First-principles data

Q: What does rev-vdW-DF2 give for atomic Cl on C-precovered Mo(110) (5.3 C/nm²) (1.12 nm² cell) (remark: this method missed its lab check on clean surfaces; the surface itself rearranges; the layer has a lower arrangement that the search missed)?
A: The ΔE<sub>ads</sub> (negative for stable adsorption) is -4.34 eV and the E<sub>ads</sub> − E<sub>ads</sub>(clean surface), positive if weaker is 0.08 eV.

Task: estimate the LDA on PBEsol geometries result for randomly placed Si atoms on Ta sites in Ta [Im-3m] (12.0 per 100 lattice sites).
Answer: electronic density of states at the Fermi energy, N(E<sub>F</sub>) 0.93 states/(eV atom)

Task: estimate the BEEF-vdW on rescaled rev-vdW-DF2 geometries result for Ti in place of one Mo atom 1.1 Å below the Si-terminated tetragonal MoSi2(112) surface (remark: the same calculation in rev-vdW-DF2 missed its lab check on pure metals).
Answer: substitutional formation energy E<sub>form</sub> (Ti supplied by solid titanium, Mo removed to solid molybdenum) 0.02 eV and segregation energy relative to the equivalent site 5.0 Å below the surface (negative if this site is favored) -0.43 eV

Task: estimate the r²SCAN+rVV10 result for a Pca2_1 Hf<sub>0.5</sub>Zr<sub>0.5</sub>O<sub>2</sub>(001) ferroelectric capacitor with Co-terminated CoSi<sub>2</sub>(001) electrodes under short-circuit boundary conditions (8 cation planes thick, ordered alloy, fluorite-type CoSi2 strained to fit the film, abrupt single-domain model, polarization counted from cubic fluorite, polarized from bottom to top, with one O moved from the film's outermost layer into the electrode at the bottom interface, one per 53 Å², neutral cell) (remark: not checked against measurements; the electrode is strained by up to 5.1%; an unfinished lab check has two electrodes in the wrong order).
Answer: energy change on moving that oxygen atom into the electrode 2.77 eV